First-principles data

compound  symmetry  system  theory  Hill shear modulus [GPa]  isotropic Young's modulus in the Voigt–Reuss–Hill (VRH) scheme [GPa]  elastic stiffness c11 [GPa]  elastic stiffness c12 [GPa]  elastic stiffness c13 [GPa]  elastic stiffness c33 [GPa]  experimental value
ditungsten nitride  P-31m  constrained to the Cr2N lattice  MACE-MPA-0 (machine-learned potential)  205.1  571.3  1103  679.3  834.6  1175  W2N (fcc, Fm-3m): Young's modulus = 295 GPa (film, 298 K, nanoindentation)